{"compound": "the reaction IrCp(CO)2* → Ir(cyclo[CCHCHCHCH])(CO)2* + H* on Ir(211)", "method": "rev-vdW-DF2", "remark": "it probably has a faster way to split", "TS C···H distance (bond cleavage) [Å]": 1.58, "ν‡ (magnitude of the imaginary frequency, fixed slab) [cm⁻¹]": 820, "net atomic Bader charges summed over the adsorbate in the transition state [e]": -0.17, "E_ZPE(TS) − E_ZPE(IS) [eV]": -0.14}
{"compound": "CH₂CC* + O* → CHCC* + OH* on Rh(211)", "method": "rev-vdW-DF2", "TS C···H distance (bond cleavage) [Å]": 1.39, "H···O distance in the TS geometry (bond making) [Å]": 1.24, "ν‡ (magnitude of the imaginary frequency, fixed slab) [cm⁻¹]": 1475, "net atomic Bader charges summed over the adsorbate in the transition state [e]": -1.15, "E_ZPE(TS) − E_ZPE(IS) [eV]": -0.18}
{"compound": "the reaction CH2CHC(C)O* + O* → CHCHC(C)O* + OH* on Ru(10-15)", "method": "rev-vdW-DF2", "TS C···H distance (bond cleavage) [Å]": 1.39, "H···O distance in the TS geometry (bond making) [Å]": 1.31, "ν‡ (magnitude of the imaginary frequency, fixed slab) [cm⁻¹]": 1583, "net atomic Bader charges summed over the adsorbate in the transition state [e]": -1.83, "E_ZPE(TS) − E_ZPE(IS) [eV]": -0.18}
{"compound": "reaction Mo(CH2CHCH2)Cp(CO)2* → Mo(CH2CHCH)Cp(CO)2* + H* on Mo(110) precovered with 4.6 H per nm²", "system": "simulation cell of 1.75 nm² in the surface plane", "method": "rev-vdW-DF2", "TS C···H distance (bond cleavage) [Å]": 1.62, "ν‡ (magnitude of the imaginary frequency, fixed slab) [cm⁻¹]": 954, "net atomic Bader charges summed over the adsorbate in the transition state [e]": -2.96, "E_ZPE(TS) − E_ZPE(IS) [eV]": -0.14}
{"compound": "*CH₂CH₂OH → *CH₂CHOH + *H over Co(0001)", "method": "rev-vdW-DF2", "TS C···H distance (bond cleavage) [Å]": 1.44, "ν‡ (magnitude of the imaginary frequency, fixed slab) [cm⁻¹]": 840, "net atomic Bader charges summed over the adsorbate in the transition state [e]": -0.44, "E_ZPE(TS) − E_ZPE(IS) [eV]": -0.17}
{"compound": "H elimination from adsorbed cyclo[CH₂CH₂CH₂CH₂CH] to adsorbed cyclo[CH₂CH₂CH₂CHCH] plus adsorbed H on the Si-terminated CoSi₂(111) surface", "method": "rev-vdW-DF2", "TS C···H distance (bond cleavage) [Å]": 1.67, "ν‡ (magnitude of the imaginary frequency, fixed slab) [cm⁻¹]": 420, "net atomic Bader charges summed over the adsorbate in the transition state [e]": -0.36, "E_ZPE(TS) − E_ZPE(IS) [eV]": -0.20}
{"compound": "the reaction CH3CH2C* → CH3CHC* + H* on Ni-terminated δ-Ni2Si(100) (axes b < a < c)", "method": "rev-vdW-DF2", "TS C···H distance (bond cleavage) [Å]": 1.78, "ν‡ (magnitude of the imaginary frequency, fixed slab) [cm⁻¹]": 584, "net atomic Bader charges summed over the adsorbate in the transition state [e]": -0.98, "E_ZPE(TS) − E_ZPE(IS) [eV]": -0.12}
{"compound": "the reaction CH3CH2CH3* → CH3CH2CH2* + H* on Si/Ti-terminated C54-TiSi2(131) (axes a < b < c)", "method": "rev-vdW-DF2", "remark": "the barrier may be too low, as DFT didn't follow the whole path", "TS C···H distance (bond cleavage) [Å]": 1.78, "ν‡ (magnitude of the imaginary frequency, fixed slab) [cm⁻¹]": 187, "net atomic Bader charges summed over the adsorbate in the transition state [e]": -0.68, "E_ZPE(TS) − E_ZPE(IS) [eV]": -0.17}
{"compound": "reaction ScCp2Cl* → Sc(cyclo[CCHCHCHCH])CpCl* + H* on Al/Sc-terminated Al3Sc(111)", "method": "rev-vdW-DF2", "TS C···H distance (bond cleavage) [Å]": 1.34, "ν‡ (magnitude of the imaginary frequency, fixed slab) [cm⁻¹]": 711, "net atomic Bader charges summed over the adsorbate in the transition state [e]": -1.00, "E_ZPE(TS) − E_ZPE(IS) [eV]": -0.21}
{"compound": "H loss from adsorbed CH₃CHCH₂ to give CH₃CCH₂* and H* on β-Mo₂N(001) with Mo/N termination", "method": "rev-vdW-DF2", "TS C···H distance (bond cleavage) [Å]": 1.65, "ν‡ (magnitude of the imaginary frequency, fixed slab) [cm⁻¹]": 780, "net atomic Bader charges summed over the adsorbate in the transition state [e]": -0.90, "E_ZPE(TS) − E_ZPE(IS) [eV]": -0.12}
{"compound": "the reaction CH3C(CH2)OH* → CH3C(CH)OH* + H* on Ni(111)", "method": "rev-vdW-DF2", "TS C···H distance (bond cleavage) [Å]": 1.71, "ν‡ (magnitude of the imaginary frequency, fixed slab) [cm⁻¹]": 806, "net atomic Bader charges summed over the adsorbate in the transition state [e]": -0.33, "E_ZPE(TS) − E_ZPE(IS) [eV]": -0.12}
{"compound": "CH₂CC* + O* → CHCC* + OH* on W(110)", "method": "rev-vdW-DF2", "TS C···H distance (bond cleavage) [Å]": 1.63, "H···O distance in the TS geometry (bond making) [Å]": 1.17, "ν‡ (magnitude of the imaginary frequency, fixed slab) [cm⁻¹]": 1227, "net atomic Bader charges summed over the adsorbate in the transition state [e]": -2.29, "E_ZPE(TS) − E_ZPE(IS) [eV]": -0.13}